Calculations on V_Ba^× in Ba2CuO2Se (P4/mmm) (24-atom supercell, referenced to the pure elements) with PET-OMat-S (machine-learned potential) yield a formation energy of 5.81 eV.
With PBE, we obtain for H_i^× in CaFCl (P63/mmc) (24-atom supercell, referenced to the pure elements) a formation energy of 2.59 eV.